Computed values

Q: What does r²SCAN+rVV10 give for Ca3La3Pt4 in Amm2?
A: The mass density is 8.49 g/cc, the formation energy with respect to competing phases is 34 meV/atom, the E_coh is 5.34 eV per atom and the total density of states (TDOS) at EF is 0.73 per eV per atom.

Task: estimate the r2SCAN result for La5C2I9 in P-1, No. 2.
Answer: bulk elastic modulus 24 GPa

Task: estimate the r2SCAN result for Er2Cu3Si in Pmm2.
Answer: V/N 17.6 Å^3/atom

Q: What does HSE06 give for scheelite RbTcO4?
A: The calculated minimum vertical gap between the valence and conduction bands is 5.16 eV, the calculated E_gap with SO coupling is 5.15 eV, the mass density is 3.50 g/cc and the formation energy with respect to competing phases is -163 meV/atom.

Q: What does HSE06+TS (on r²SCAN+rVV10's structures) give for 3R-MoSe2 in R3m (scheme: MBD-FI, parts: layers)?
A: The E_exf (HSE06+TS) is 33.2 meV/Å².

Q: What does r2SCAN give for Hf3SnN2(10-12) in P6_3/mmc, No. 194?
A: The work function φ is 3.57 eV.

Q: What does r2SCAN give for a neutral vacancy on the vanadium sublattice in Sr2BiV3O11 in P-1, No. 2?
A: The total magnetic moment difference (cell with one vacancy minus perfect cell) is 1 μ_B.

Task: estimate the r²SCAN+rVV10 result for Y2SbSe in R-3m, No. 166.
Answer: elastic shear modulus 45 GPa and Young's modulus 113 GPa

Q: What does r2SCAN give for Ta3W4(112) in I4/mmm, No. 139?
A: The surface energy σ is 3.36 J/m2.

Task: estimate the r²SCAN+rVV10 result for Nb2Te3 in C2/m (no spin).
Answer: V/N 24.8 Å^3/atom

Q: What does r2SCAN give for Fe2Co3Al in P-3m1, No. 164?
A: The elastic shear modulus is 123 GPa and the Young's modulus is 308 GPa.

Q: What does r2SCAN give for the (110) surface of GdAu2 in I4/mmm?
A: The r²SCAN adsorption energy of H is -0.086 eV, the E_ads of CO (r2SCAN) is -0.67 eV and the atomic hydrogen adsorption energy minus CO adsorption energy from the r²SCAN meta-GGA is 0.58 eV.

Q: What does the study of adsorption in HSE06 (starting from r²SCAN's structures) give for wurtzite-stannite Ag2HgGeS4(010) (slab: large)?
A: The ΔE_ads(CO) at the HSE06 level is -0.22 eV.

Task: estimate the r2SCAN result for CaAu12(101) in I4/mmm, No. 139.
Answer: ΔE_ads of undissociated H2 at the r²SCAN level -0.12 eV

Task: estimate the r2SCAN result for YZr4N4 in C2/m, No. 12.
Answer: bulk elastic modulus 199 GPa

Task: estimate the r²SCAN+rVV10 result for AgZn2InTe4 in Pm, No. 6.
Answer: V/N 30.8 Å^3/atom